Computed values

Q: What does DFT-PBEsol give for monoclinic PbHf2Si3N8 in C2?
A: The average bond length from Pb to its 4 closest atoms is 2.098 angstrom and the average bond length from Hf to its 4 closest atoms is 2.100 angstrom.

Q: What does DFT-PBEsol give for triclinic PbSn3Ge4Si4 in P1?
A: The average bond length from Pb to its 4 closest atoms is 2.764 angstrom.